elementary step CH2CC* + O* → CHCC* + OH* on Mo(110)
functional: optB88-vdW//rev-vdW-DF2
remark: not checked against measurements
ΔEr (each adsorbed species calculated separately): 0.78 eV

elementary step CH2NCCH* + O* → CHCNCH* + OH* on Ru(10-11)
functional: rev-vdW-DF2
remark: not checked against measurements
ΔEr (each adsorbed species calculated separately): 0.71 eV